Calculated properties

Al1 Sc1 (Pm-3m), anti-site disordering, degree of long-range order η = 0.75, 1 for perfect order, 0 for a random alloy
functional: r2SCAN on PBEsol geometries
remark: run without spin, though such a defect may be magnetic
rough share of the projected density of states at the Fermi level (on Sc): 94 %
rough share of the projected density of states at the Fermi level (on Al): 6 %

Al5 Mo1 (R-3c), randomly distributed Al vacancies, 6.2 defects per 100 lattice sites, i.e. 8% of the Al sublattice
functional: r2SCAN on PBEsol geometries
remark: many defects may have changed form on relaxing
rough share of the projected density of states at the Fermi level (on Al): 20 %
rough share of the projected density of states at the Fermi level (on Mo): 80 %